First-principles data

DFT-PBE run on trigonal Li2PbMgP2O8 [P-3, No. 147], +1.6% uniaxial strain along [11-20], other dimensions held (remark: doubtful) finished: mh* (harmonic average over directions) = 4.255 mₑ
DFT-PBE run on ferroelectric orthorhombic zirconia, +1.6% uniaxial strain along [001] finished: mh* (harmonic average over directions) = 1.954 mₑ, E(ε) − E(0) = 2.707 meV atom⁻¹, axial stress under uniaxial loading (tensile positive) = 4.950 GPa
DFT-PBE run on orthorhombic Ba2SrTi3O9 [Amm2, No. 38] (remark: doubtful) finished: mh* (harmonic average over directions) = 1.411 mₑ
DFT-r2SCAN run on orthorhombic Ge3SnZr2O9 [Cmmm, No. 65], at 12 GPa (remark: doubtful) finished: mh* (harmonic average over directions) = 1.436 mₑ
optB88-vdW run on WTeMo2O12 [Cm], -1% biaxial strain in the (001) plane (remark: doubtful) finished: mh* (harmonic average over directions) = 1.573 mₑ
DFT-r2SCAN run on monoclinic Al8P3As5 [Cm, No. 8], Cm order with 46% unlike pairs finished: mh* (harmonic average over directions) = 0.295 mₑ
DFT (LDA) run on tetragonal Pb5S3Te2 [I-4m2, No. 119] finished: mh* (harmonic average over directions) = 0.548 mₑ
DFT-r2SCAN run on HgBe3S2Se2 [Pmm2] (remark: doubtful) finished: mh* (harmonic average over directions) = 0.681 mₑ
DFT-r2SCAN run on spinel cobalt rhodite, -2% biaxial strain in the (001) plane (remark: doubtful) finished: mh* (harmonic average over directions) = 1.233 mₑ, E(ε) − E(0) = 7.419 meV atom⁻¹
DFT-PBEsol run on monoclinic SrTiGeO5 [P21/c, No. 14], +1.2% biaxial strain in the (001) plane (remark: doubtful) finished: mh* (harmonic average over directions) = 2.662 mₑ
rVV10 run on ScGe2SbTe5 [P3m1] finished: mh* (harmonic average over directions) = 0.157 mₑ, polycrystalline shear modulus in the Voigt-Reuss-Hill approximation = 21.71 GPa, polycrystalline Young's modulus (Hill) = 55.47 GPa, elastic modulus C11 = 77.31 GPa, elastic modulus C12 = 22.44 GPa
DFT-PBE run on trigonal CdHgBeTe3 [P3m1, No. 156], +0.75% uniaxial strain along [1-100] finished: mh* (harmonic average over directions) = 0.126 mₑ, E(ε) − E(0) = 0.203 meV atom⁻¹, axial stress under uniaxial loading (tensile positive) = 0.304 GPa
DFT (LDA) run on monoclinic InGaAl2Se6 [Cm, No. 8] (remark: doubtful) finished: mh* (harmonic average over directions) = 0.664 mₑ
DFT-PBE run on cubic diamond (carbon), -1.5% biaxial strain in the (001) plane, other dimensions held finished: mh* (harmonic average over directions) = 0.339 mₑ, E(ε) − E(0) = 9.971 meV atom⁻¹, mean biaxial stress (tension positive) = -18.77 GPa; vs lab value: C (diamond, Fd-3m): hole mass = 1.1 m_e (single crystal, 1e+16 carriers per cm³, 300 K, type IIb, p-type, optical)
PW91 run on beta-Ge3N4 [P63/m], +2.4% biaxial strain in the (0001) plane, other dimensions held (remark: doubtful) finished: mh* (harmonic average over directions) = 3.294 mₑ
mBJ run on rhombohedral Ag3AsSe3 [R3c, No. 161] finished: mh* (harmonic average over directions) = 0.382 mₑ
DFT-PBEsol run on Zr2TiSiO8 [I-4] (remark: doubtful) finished: mh* (harmonic average over directions) = 2.463 mₑ
DFT-PBE run on WMoO6, 2D sheet, -1% uniaxial strain in its plane, at right angles to a shortest lattice vector finished: mh* (harmonic average over directions) = 1.201 mₑ, E(ε) − E(0) = 1.079 meV atom⁻¹, uniaxial stress as force per unit width (positive for tension) = -1.617 N/m
DFT-PBEsol run on La3YO6 [Cm], -1% biaxial strain in the (001) plane (remark: doubtful) finished: mh* (harmonic average over directions) = 2.012 mₑ
rev-vdW-DF2 run on monoclinic SnGeSSe [Pm, No. 6] finished: mh* (harmonic average over directions) = 0.331 mₑ
DFT (LDA) run on cubic strontium titanate [Pm-3m, No. 221] (remark: doubtful) finished: mh* (harmonic average over directions) = 1.084 mₑ
DFT-r2SCAN run on In2SeS [Pmn21], -0.8% biaxial strain in the (001) plane finished: mh* (harmonic average over directions) = 0.518 mₑ, E(ε) − E(0) = 0.649 meV atom⁻¹, mean biaxial stress (tension positive) = -0.444 GPa
RPBE run on ZnPtO3 [Cmcm], at 2 GPa (remark: doubtful) finished: mh* (harmonic average over directions) = 1.467 mₑ
DFT-PBEsol run on Sr2ScTaO6 [P4/mmm] (remark: doubtful) finished: mh* (harmonic average over directions) = 1.422 mₑ
DFT-r2SCAN run on Sr3AlAs3 [Cmce], -3% uniaxial strain along [100] finished: mh* (harmonic average over directions) = 0.521 mₑ, E(ε) − E(0) = 6.549 meV atom⁻¹, axial stress under uniaxial loading (tensile positive) = -2.454 GPa
rev-vdW-DF2 run on SnGePCl, 2D sheet, +1.5% biaxial strain in its plane (remark: doubtful) finished: mh* (harmonic average over directions) = 0.423 mₑ
DFT-PBE run on trigonal CsNaI2 [P-3m1, No. 164] finished: mh* (harmonic average over directions) = 1.045 mₑ, polycrystalline shear modulus in the Voigt-Reuss-Hill approximation = 4.96 GPa, polycrystalline Young's modulus (Hill) = 12.93 GPa, elastic modulus C11 = 15.98 GPa, elastic modulus C12 = 7.51 GPa
MS2 run on Sc2BiAlO6 [R3] finished: mh* (harmonic average over directions) = 2.472 mₑ
MS2 run on orthorhombic AuAlF4 [Cmmm, No. 65] (remark: doubtful) finished: mh* (harmonic average over directions) = 1.720 mₑ
DFT-PBE run on K4ZnAsP [R3m] (remark: doubtful) finished: mh* (harmonic average over directions) = 2.286 mₑ
DFT-PBE run on monoclinic Pb3Ti2SnO9 [Cm, No. 8], +4.5% shear strain between [001] and [010] finished: mh* (harmonic average over directions) = 0.532 mₑ
DFT-PBEsol run on monoclinic LaScSi2O7 [C2, No. 5] (remark: doubtful) finished: mh* (harmonic average over directions) = 1.957 mₑ